formula & space group & system & method & result \\
\hline
HfPtPd2 & - & (100) film, about 10 Å thick ({110} on the underlying tetragonal axes) & LDA & density of states within about 0.2 eV of the Fermi level 0.381 states/eV per atom \\
monoclinic Rb2TaF2Br4 & C2/m, monoclinic & (110) surface plane, 17.8 Å film & HSE06 & density of states within about 0.2 eV of the Fermi level 0.482 states/eV per atom \\
rhombohedral Ti3Ru4Zn & R-3m, rhombohedral & (11-20) surface plane, 6.4 Å film & PBEsol & density of states within about 0.2 eV of the Fermi level 0.787 states/eV per atom \\
tetragonal ordered Ba2.5Ca0.5Mg2 & P4/mmm, tetragonal & (101) surface plane, 4.2 Å film & BEEF-vdW & density of states within about 0.2 eV of the Fermi level 1.979 states/eV per atom \\
Pt2CuIn & I4/mmm & - & r2SCAN & density of states within about 0.2 eV of the Fermi level 0.267 states/eV per atom; mean Fermi velocity 9.998 10⁵ m/s \\
TaNb2W2Mo & - & (100) film, about 10 Å thick (on the ordered crystal's own axes), with Ti for the outermost Mo & r2SCAN & density of states within about 0.2 eV of the Fermi level 0.946 states/eV per atom \\
Pd2Sn & Pnma & (010) surface, 4.3 Å film & r2SCAN & density of states within about 0.2 eV of the Fermi level 0.748 states/eV per atom \\
Cu2InSn & Pmmn & (001) surface, 14.2 Å film & PBEsol & density of states within about 0.2 eV of the Fermi level 0.380 states/eV per atom \\